Simulation summary

| compound | symmetry | case | functional | remark | result |
|---|---|---|---|---|---|
| β-Si3N4(0001) with 6.0 NH2 and 6.0 NH per nm² | - | reaction N-Hf(NH2)2(NMe2)* + NH3 → N-Hf(NH2)3* + HNMe2 (co-reactant's ligand exchange; following N-H* + Hf(NMe2)4 → N-Hf(NMe2)3* + HNMe2 and then N-Hf(NMe2)3* + NH3 → N-Hf(NH2)(NMe2)2* + HNMe2 and then N-Hf(NH2)(NMe2)2* + NH3 → N-Hf(NH2)2(NMe2)* + HNMe2; the grafted Hf is bonded to one N, one NH and one NH2 of the surface), 1.50 nm² cell | transition-state theory on r2SCAN+rVV10 | this method missed its lab check on barriers; the products lie above the transition state | lg(r/s⁻¹) per free surface site, gas → TS, 1 Torr, 100 °C 0.6; lg(r/s⁻¹) per free surface site, gas → TS, 1 Torr, 200 °C 0.8; lg(r/s⁻¹) per free surface site, gas → TS, 1 Torr, 300 °C 1.1; lg(r/s⁻¹) per free surface site, gas → TS, 1 Torr, 400 °C 1.2; log10 of the surface reaction rate constant in s⁻¹, starting from the adsorbed state, at 100 °C 3.0; log10 of the surface reaction rate constant in s⁻¹, starting from the adsorbed state, at 200 °C 5.1 |
| rock salt zirconium(III) nitride | #225 | S-for-N substitution adjacent to a N vacancy defect, at the lowest point of the migration energy curve | DFT-r2SCAN | a rival form or path lies close; not checked against measurements | minimum principal component of the elastic dipole tensor (positive = expansive) 18.2 eV; intermediate principal elastic dipole component (sign convention: positive = expansive) 18.7 eV; largest principal value of the elastic dipole tensor (positive for lattice expansion) 19.8 eV |
| reaction PhEt* → cyclo[C(CH2CH2)CHCHCHCHCH]* + H* on Ru(10-15) | - | PhEt: ethylbenzene | harmonic transition-state theory on rev-vdW-DF2 | this method missed its lab check on barriers | log10 of the forward rate constant in s⁻¹ at 200 °C 9.5; log10 of the forward rate constant in s⁻¹ at 300 °C 10.0; log10 of the forward rate constant in s⁻¹ at 400 °C 10.3; log10(k$_{rev}$/s⁻¹) at 300 °C, per site at unit coverages 6.5; log10 γ at 300 °C, γ = reaction probability per gas-surface collision 0.0 |
| Si-terminated NiSi$_2$(111) surface with one Si atom at 3.0 Å depth replaced by N | - | optimized geometry has N off its nominal site | r2SCAN+rVV10 on rescaled rev-vdW-DF2 geometries | the same calculation in rev-vdW-DF2 missed its lab check on pure metals | substitutional impurity formation energy (μ_N set by gaseous NH$_3$ minus 3/2 H$_2$, μ_Si by bulk solid Si) 3.33 eV; energy of segregation from the corresponding site 4.6 Å deep to this site (negative if favorable) 0.00 eV |
| monoclinic (P21/c) ZrO2 with Ti on 25% of the cation sites | - | stress-free, one quasi-random Zr24Ti8O64 cell | r2SCAN+rVV10 | not checked against measurements | isotropic aggregate bulk modulus, (K$_V$ + K$_R$)/2 154 GPa; G$_{VRH}$ 79 GPa |
| reaction IrO(Cp)* → Ir(Cp)* + O* on Ir(211) | - | - | harmonic transition-state theory on rev-vdW-DF2 | this method missed its lab check on barriers | log10 of the forward rate constant in s⁻¹ at 200 °C 9.1; log10 of the forward rate constant in s⁻¹ at 300 °C 9.7; log10 of the forward rate constant in s⁻¹ at 400 °C 10.2; log10(k$_{rev}$/s⁻¹) at 300 °C, per site at unit coverages 1.7 |
| amorphous multicomponent oxide with In, Ga and Zn cations in a mole ratio of 2:1:1 | - | hydroxyl's O at interstitial H (charge +1) | LAK ΔSCF on r2SCAN geometries | a learned potential made the glass; some sites aren't minima in HSE06; some sites include a lasting rearrangement of the glass | O 1s XPS BE shift variability between sites (1 SD, n = 27) 0.36 eV |
| *CH$_3$CHC → *CH$_2$CHC + *H on Al$_3$Ti(110) (Al-terminated) | - | - | rev-vdW-DF2 | not checked against measurements | reaction energy for separately adsorbed reactants and products 0.28 eV |